DFT results

Crystal; Space group; Theory; Result
Mo5B2As; I4/mcm; r2SCAN; "imaginary dielectric function ε2 (interband only) at 0.5 eV 154; imaginary dielectric function ε2 (interband only) at 0.75 eV 85; imaginary dielectric function ε2 (interband only) at 1 eV 59; imaginary dielectric function ε2 (interband only) at 1.25 eV 48; imaginary dielectric function ε2 (interband only) at 1.5 eV 27; imaginary dielectric function ε2 (interband only) at 2 eV 16"
SmMgPd; P-62m; r2SCAN; "imaginary dielectric function ε2 (interband only) at 3 eV 9.3; imaginary dielectric function ε2 (interband only) at 5 eV 5.2"
Ta6Nb; R-3; r2SCAN; "imaginary dielectric function ε2 (interband only) at 0.5 eV 22; imaginary dielectric function ε2 (interband only) at 0.75 eV 8.5; imaginary dielectric function ε2 (interband only) at 1 eV 7.3; imaginary dielectric function ε2 (interband only) at 1.25 eV 7.9; imaginary dielectric function ε2 (interband only) at 1.5 eV 7.7; imaginary dielectric function ε2 (interband only) at 2 eV 6.5"
In3GaSn; P2_1/m; r2SCAN; "imaginary dielectric function ε2 (interband only) at 0.5 eV 164; imaginary dielectric function ε2 (interband only) at 0.75 eV 142; imaginary dielectric function ε2 (interband only) at 1 eV 97; imaginary dielectric function ε2 (interband only) at 1.25 eV 65; imaginary dielectric function ε2 (interband only) at 1.5 eV 49; imaginary dielectric function ε2 (interband only) at 2 eV 23"
Ni6ZnGa5; Cmmm; r2SCAN; "imaginary dielectric function ε2 (interband only) at 0.5 eV 8.3; imaginary dielectric function ε2 (interband only) at 0.75 eV 2.8; imaginary dielectric function ε2 (interband only) at 1 eV 2.8; imaginary dielectric function ε2 (interband only) at 1.25 eV 4.7; imaginary dielectric function ε2 (interband only) at 1.5 eV 6.1; imaginary dielectric function ε2 (interband only) at 2 eV 8.4"
Ca2Ni3CuAs4; P-4m2; r2SCAN; "imaginary dielectric function ε2 (interband only) at 3 eV 10; imaginary dielectric function ε2 (interband only) at 5 eV 8.2"
SrAu2; I4_1/amd; r2SCAN; "imaginary dielectric function ε2 (interband only) at 3 eV 7.1; imaginary dielectric function ε2 (interband only) at 5 eV 5.5"
CsBa2Mn2H11; I4/mmm; r2SCAN; "imaginary dielectric function ε2 (interband only) at 3 eV 0.48; imaginary dielectric function ε2 (interband only) at 5 eV 2.2"
LaCuGa11; C2/m; r2SCAN; "imaginary dielectric function ε2 (interband only) at 0.5 eV 183; imaginary dielectric function ε2 (interband only) at 0.75 eV 136; imaginary dielectric function ε2 (interband only) at 1 eV 103; imaginary dielectric function ε2 (interband only) at 1.25 eV 74; imaginary dielectric function ε2 (interband only) at 1.5 eV 57; imaginary dielectric function ε2 (interband only) at 2 eV 32"
Ti2NbSi2; P4/mbm; r2SCAN; "imaginary dielectric function ε2 (interband only) at 3 eV 17; imaginary dielectric function ε2 (interband only) at 5 eV 8.9"
LaAgZn11; C2/m; r2SCAN; "imaginary dielectric function ε2 (interband only) at 3 eV 11; imaginary dielectric function ε2 (interband only) at 5 eV 5.0"
Hf5Ru6In; Immm; r2SCAN; "imaginary dielectric function ε2 (interband only) at 3 eV 20; imaginary dielectric function ε2 (interband only) at 5 eV 14"
AgBiVO5; C2/c; r2SCAN; "imaginary dielectric function ε2 (interband only) at 3 eV 3.0; imaginary dielectric function ε2 (interband only) at 5 eV 5.2"
Pt3Te2; C2/c; r2SCAN; "imaginary dielectric function ε2 (interband only) at 3 eV 14; imaginary dielectric function ε2 (interband only) at 5 eV 9.5"
Y2RhIr4Ge3; P-4m2; r2SCAN; "imaginary dielectric function ε2 (interband only) at 0.5 eV 62; imaginary dielectric function ε2 (interband only) at 0.75 eV 34; imaginary dielectric function ε2 (interband only) at 1 eV 27; imaginary dielectric function ε2 (interband only) at 1.25 eV 29; imaginary dielectric function ε2 (interband only) at 1.5 eV 27; imaginary dielectric function ε2 (interband only) at 2 eV 19"
Hf5Ru4Cu; P4/mmm; r2SCAN; "imaginary dielectric function ε2 (interband only) at 0.5 eV 35; imaginary dielectric function ε2 (interband only) at 0.75 eV 29; imaginary dielectric function ε2 (interband only) at 1 eV 25; imaginary dielectric function ε2 (interband only) at 1.25 eV 27; imaginary dielectric function ε2 (interband only) at 1.5 eV 24; imaginary dielectric function ε2 (interband only) at 2 eV 21"